Computed values

| Crystal | System | Functional | Remark | per-cell reduction in infrared intensity IIR, from peak height as a single-line equivalent [km/mol] |
|---|---|---|---|---|
| α-cristobalite SiO2(101) with 4.9 single silanols per nm² | loss peak (mostly the O-H stretch of hydrogen-bonded OH bonded to Ge; the lower in wavenumber of 2 such) in the infrared difference spectrum (after less before, reacting groups only, field normal to the surface, 20 cm-1 line width) of the step Ge-O-H* + HfCl4 → Ge-O-HfCl3* + HCl (earlier: GeCl4 binds at O-H and loses Cl as HCl, then H2O replaces the grafted group's Cl with OH, releasing HCl (three times)), 1.6 nm² cell | r2SCAN+rVV10 | not checked against measurements; the product may have lower forms | 11 |